Simulation summary

Crystal & Space group & System & Method & Surface energy [J/m²] \\
\hline
hexagonal ZnTi$_{4}$N$_{3}$ & P6$_{3}$/mmc, #194 & (10$\bar{1}$1) surface & r2SCAN & 1.99 \\